DFT results

We ran DFT (r2SCAN) on Si8C5Ge3 in Cm, No. 8 (+2.4% uniaxial strain along [001]) and found that its lattice constant a is 22.85 Å, its lattice constant b is 3.294 Å, its lattice constant c is 6.096 Å, its density is 3.768 g/cm³, its mean distance to the nearest neighbour is 1.992 Å and its shortest distance from Ge to its first shell of neighbours is 2.260 Å.
We ran DFT (PBEsol) on a nanosheet of ordered Bi2S0.5Se2.5 and found that its lattice constant a is 4.087 Å, its lattice constant b is 7.077 Å, its mean distance to the nearest neighbour is 2.869 Å and its height between the outermost atoms is 6.967 Å.
When AlBNAs in R3m, No. 160 (-2.25% biaxial strain in the (10-10) plane) is calculated with DFT (PBEsol), the lattice constant a is 3.254 Å, the lattice constant c is 15.89 Å, the density is 4.404 g/cm³, the mean distance to the nearest neighbour is 1.771 Å, the shortest distance from B to its first shell of neighbours is 1.567 Å and the longest distance from B to its first shell of neighbours is 1.567 Å.
When intermetallic TaOsInZn in P4mm, No. 99 (at 8 GPa) is calculated with DFT (PBEsol), the lattice constant a is 3.080 Å, the lattice constant c is 6.535 Å, the density is 14.77 g/cm³, the mean distance to the nearest neighbour is 2.624 Å and the mean distance from the In site to its 14 nearest neighbours is 2.983 Å.
When GeSi2N4 in Pm, No. 6 (+2% biaxial strain in the (001) plane) is calculated with DFT (PBE), the lattice constant a is 7.966 Å, the lattice constant b is 3.055 Å, the lattice constant c is 7.795 Å, the density is 3.755 g/cm³, the mean distance to the nearest neighbour is 1.773 Å and the shortest distance from Ge to its first shell of neighbours is 1.849 Å.
When the strontium lead zirconium oxide SrPbZr2O6 in I-42m, No. 121 is calculated with DFT (r2SCAN), the lattice constant a is 5.788 Å, the lattice constant c is 8.376 Å, the density is 6.786 g/cm³ and the mean distance to the nearest neighbour is 2.202 Å.
We ran DFT (PBEsol) on Ge5SiN8 in R-3m and found that its lattice constant a is 5.779 Å, its lattice constant c is 14.13 Å, its density is 6.133 g/cm³ and its mean distance to the nearest neighbour is 1.913 Å.
When intermetallic La2Co3Cu3 in Pmmm, No. 47 (-2.4% biaxial strain in the (001) plane) is calculated with DFT-LDA, the lattice constant a is 3.528 Å, the lattice constant b is 3.773 Å, the lattice constant c is 8.579 Å, the density is 9.384 g/cm³, the mean distance to the nearest neighbour is 2.592 Å and the shortest distance from Co to its first shell of neighbours is 2.583 Å.